DFT results

GaAlAsSb in R3m, no. 160 by rev-vdW-DF2 -> density 4.575 g/cm³, mean distance to the nearest neighbour 2.534 Å, lattice constant a 4.224 Å, lattice constant c 20.68 Å, mean distance from the As site to its 4 nearest neighbours 2.537 Å
hafnium zirconate in P-4m2, no. 115, ε_biax = +0.75% in the (001) plane by PBE -> energy relative to the unstrained cell 2.195 meV/atom, mean in-plane stress, positive in tension 4.112 GPa
RuAlN in P4/nmm by optB86b-vdW (remark: doubtful: it includes the strain energy of another functional's geometry) -> formation energy 0.2 eV per atom
AuBiPI in R3m, no. 160 by PET-OMat-S (machine-learned potential) (remark: doubtful: it relaxed to a cell whose proportions differ from the given one's by over 8%) -> formation energy -0.1 eV per atom
SnC in Fm-3m by PET-MAD-S 1.6 (machine-learned potential) -> longitudinal speed of sound in a polycrystal 6.116 km/s, transverse speed of sound in a polycrystal 3.703 km/s, elastic Debye temperature 513.6 K
CuInCl4 in P2/m, no. 10 by PBE+D3(BJ) -> electron effective mass 0.56 electron masses
MnFe2Ni9 in P-3m1, +1.5% biaxial strain in the (0001) plane, other dimensions held by r²SCAN -> density of states within about 0.4 eV of the Fermi level 0.555 states/eV per atom, spin polarisation near the Fermi level -45.94 %, largest spin moment on one atom 3.647 μB
Cu2TaNbS6 in Pmc21, no. 26, +1.6% axial strain in the [010] direction by PBEsol -> theoretical band gap 0.3 eV
In2Ga3AlSb6 in Pmm2 by PBEsol -> formation energy -0.1 eV per atom
GaB4N3As2 in Cm, no. 8 by GFN1-xTB (tight binding) (remark: doubtful: it relaxed to a cell whose proportions differ from the given one's by over 8%) -> electron effective mass 1.01 electron masses
BST 50/50 in Pmm2, no. 25 by PBE -> volume 13 Å³ per atom
BiNbTe4 in P-6m2, no. 187 by LDA (VWN) -> theoretical band gap 0.0 eV
HfTi3CN in Amm2, -3% uniaxial strain along [100] by PBE -> density of states within about 0.2 eV of the Fermi level 0.578 states/eV per atom, energy relative to the unstrained cell 14.39 meV/atom, uniaxial stress, positive in tension -11.20 GPa
GaHfTaO6 in P42nm, no. 102, at 7.5 GPa by PBE -> volume 11 Å³ per atom
Ba2ZrTiO6 in P4/mmm, no. 123, applied [001]–[100] shear of +1.5% by PBE -> electron effective mass 0.58 electron masses
α-ferrous sulphate, -2.4% axial strain in the [100] direction by PBE+U -> magnetic moment 0.7 μB per atom
Y2VAs2O2 in P-6m2, no. 187, at 2.5 GPa by optB88-vdW -> magnetic moment 0.3 μB per atom
MoB4 in Immm by MACE-MPA-0 (machine-learned potential) -> volume 9 Å³ per atom
BaSrTiSnO6 in Pmmm, no. 47, at 5 GPa by PBE (remark: without LO-TO splitting) -> highest zone-center phonon 765 cm⁻¹
Sr3FeO4F in I4/mcm, no. 140 by PBE+U -> volume 15 Å³ per atom
Sc4InN5 in C2/m, no. 12 by r²SCAN -> hole mass (harmonic mean over directions) 0.551 m_e
LiGaAsCl in I212121, no. 24 by HSE06@PBE -> theoretical smallest direct gap 1.901 eV
W3MoO12 in P4, no. 75, -2% axial strain in the [001] direction by PBE (remark: doubtful) -> hole mass (harmonic mean over directions) 2.613 m_e
half-Heusler MgCuSb, ε_biax = -1.5% in the (001) plane by AM05 (remark: without LO-TO splitting) -> highest zone-center phonon 231 cm⁻¹
LaAl2Ge2 in P-3m1, no. 164, ε_biax = -1.5% in the (0001) plane by PBEsol (remark: without LO-TO splitting) -> highest zone-center phonon 308 cm⁻¹
PrCo2Zn2 in Cmcm, no. 63 by PBE -> lattice constant a 5.994 Å, lattice constant b 10.11 Å, lattice constant c 5.680 Å
In4SbP3 in P-43m by PBE -> formation energy -0.2 eV per atom
In2NSb in P-4m2, no. 115 by PET-OMAD-S (machine-learned potential) -> volume 24 Å³ per atom
HfWV2S8 in P2/m, no. 10 by MACE-MPA-0 (machine-learned potential) -> formation energy -0.8 eV per atom
RuNiSi2 in P21, no. 4, ε_biax = +2% in the (001) plane by MACE-MPA-0 (machine-learned potential) -> energy relative to the unstrained cell 8.536 meV/atom, mean in-plane stress, positive in tension 5.422 GPa
Ba2ScTaO6 in Pmm2 by LDA -> electron effective mass 0.48 electron masses
Sr3Fe2O5 in Immm, no. 71, ε_biax = -0.5% in the (001) plane by PBEsol (remark: doubtful) -> magnetic moment 0.5 μB per atom